Calculated properties

We ran r2SCAN+rVV10//rev-vdW-DF2 on the reaction H2* → 2 H* on Si-terminated tetragonal MoSi2(112) precovered with 12.1 Si per nm² (1.24 nm² cell) (remark: the same calculation in rev-vdW-DF2 missed its lab check on clean surfaces' barriers; the surface itself rearranges; the layer rearranges into a lower form than its reference; it binds differently on the clean surface) and found that its energy of the transition state less that on the clean surface, both relative to the gas is -0.20 eV.
We ran r2SCAN+rVV10//rev-vdW-DF2 on HF(ads) → F(ads) + H(ads) on Mo(110) with 7.1 F atoms per nm² preadsorbed (1.12 nm² cell) (remark: the same calculation in rev-vdW-DF2 missed its lab check on clean surfaces' barriers) and found that its energy of the transition state less that on the clean surface, both relative to the gas is 0.28 eV.
We ran RPBE//rev-vdW-DF2 on the elementary step HCl_ad → Cl_ad + H_ad on the Ir(111) surface in the presence of 5.8 coadsorbed CO per nm² (1.03 nm² cell) (remark: it binds differently on the clean surface) and found that its energy of the transition state less that on the clean surface, both relative to the gas is 0.17 eV.
We ran rev-vdW-DF2 on the reaction Cu(dmap)2* → Cu(CH3N(CH3)CH2C(CH3)O)(dmap)* + H* on Al-terminated θ-CuAl2(001) precovered with 1.1 dmap per nm² (1.83 nm² cell, dmap: 1-dimethylamino-2-propoxide) (remark: this method missed its lab check on clean surfaces' barriers; the surface itself rearranges; it binds differently on the clean surface) and found that its energy of the transition state less that on the clean surface, both relative to the gas is 0.58 eV.
When the reaction Ru(chd)(CO)3* → Ru(CO)3* + chd* on Ru(0001) precovered with 7.5 NH per nm² (1.59 nm² cell, chd: 1,3-cyclohexadiene) is calculated with optB88-vdW//rev-vdW-DF2 (remark: the same calculation in rev-vdW-DF2 missed its lab check on clean surfaces' barriers; only an estimate, as no saddle converged; the clean surface's value is doubtful), the energy of the transition state less that on the clean surface, both relative to the gas is 0.95 eV.
We ran RPBE//rev-vdW-DF2 on HCOOH* dissociation to COOH* + H* on CO/Rh(111) with 9.9 CO species/nm² (1.01 nm² cell) (remark: the clean surface's value is doubtful) and found that its energy of the transition state less that on the clean surface, both relative to the gas is 1.12 eV.
We ran optB88-vdW//rev-vdW-DF2 on the reaction CoCp(CO)2* → Co(cyclo[CCHCHCHCH])(CO)2* + H* on Si-terminated CoSi2(111) precovered with 1.3 Co(Cp) per nm² (1.49 nm² cell) (remark: the same calculation in rev-vdW-DF2 missed its lab check on clean surfaces' barriers; the clean surface's cell may differ in width; it binds differently on the clean surface) and found that its energy of the transition state less that on the clean surface, both relative to the gas is -0.02 eV.
When the reaction Al(C2H5)3* → Al(C2H5)2* + C2H5* on Al/Ni-terminated NiAl(110) precovered with 1.8 (Cp) per nm² (1.64 nm² cell) is calculated with rev-vdW-DF2 (remark: this method missed its lab check on clean surfaces' barriers; only an estimate, as no saddle converged; the clean surface's cell may differ in width), the energy of the transition state less that on the clean surface, both relative to the gas is 0.03 eV.